Computed values

Ba2SrAs2S6 in Cc
functional: optB86b-vdW
crystal density: 4.01 g cm⁻³
energy relative to the most stable decomposition products: 39 meV atom⁻¹

Sr3LaZnRuO8 in Amm2, orthorhombic
functional: r2SCAN meta-GGA
crystal density: 5.97 g cm⁻³
energy relative to the most stable decomposition products: -12 meV atom⁻¹
cohesive energy: 5.41 eV/atom